When rhombohedral sodium yttrium sulfide (NaYS2) (R-3m) (temperature: 300) is calculated with DFT (r2SCAN), the maximum directional lattice thermal conductivity at 300 K from the Boltzmann transport equation with r2SCAN is 5.90 W/mK, the Tr(κL)/3 of the isotopically pure material at 300 K (BTE, r2SCAN functional) is 4.75 W/mK, the four-phonon scattering fraction for heat-carrying modes at 300 K from the Boltzmann transport equation with r2SCAN is 12 % and the Λ at κ_cum/κL = 0.5 (r2SCAN phonon BTE, 300 K) is 17.7 nm.
When orthorhombic lithium disilicate (Li2Si2O5) (Ccc2) (temperature: 300) is calculated with DFT (r2SCAN), the maximum directional lattice thermal conductivity at 300 K from the Boltzmann transport equation with r2SCAN is 10.31 W/mK, the Tr(κL)/3 of the isotopically pure material at 300 K (BTE, r2SCAN functional) is 8.62 W/mK, the four-phonon scattering fraction for heat-carrying modes at 300 K from the Boltzmann transport equation with r2SCAN is 16 % and the Λ at κ_cum/κL = 0.5 (r2SCAN phonon BTE, 300 K) is 73.9 nm.